DFT results

According to DFT (r2SCAN), Pd₃MgCa₂As₄ (P-4m2) has a bare intraband plasma frequency ħω_p of 3.33 eV, a smallest principal value of unscreened ħω_p of 2.53 eV, a lowest bulk plasmon energy of 14.83 eV, a LSPR quality factor −ε′/ε″ (λ = 633 nm) of 0.17, a solar absorptance α_s (opaque) of 48 % and a fraction of daylight transmitted by a 10-nm-thick film of 53 %.
According to r²SCAN+rVV10, RbCuUSe3 (Cmcm) has an EFG tensor eigenvalue V_zz for Rb of -1.62 ×10²¹ V/m², a (V_xx − V_yy)/V_zz at the Rb site of 0.95, an absolute value of the nuclear quadrupole coupling constant of rubidium of 5.24 MHz, a highest Rb NQR frequency of 2.99 MHz, an EFG tensor eigenvalue V_zz for Cu of -0.48 ×10²¹ V/m² and a (V_xx − V_yy)/V_zz at the Cu site of 0.76.
According to DFT (r2SCAN), Pd₂CoSc₃ (P4/mmm) (remark: metallic, and in good metals electrons carry most of the heat) has a Pugh ratio (K/G) of 2.30, a longitudinal speed of sound of 5.23 km/s, a transverse speed of sound of 2.74 km/s, an average elastic wave velocity v_m of 3.07 km/s, a θ_D of 354 K and a theoretical minimum κ_L of 0.90 W/m-K.
At the DFT (r2SCAN) level, GaNi₅Sc₆ (Cmmm) shows a σ_abs/V for a small spherical nanoparticle in water at λ = 400–700 nm of 18 μm²/μm³ and a σ_abs/V for a small spherical nanoparticle in water at λ = 700–1350 nm of 11 μm²/μm³.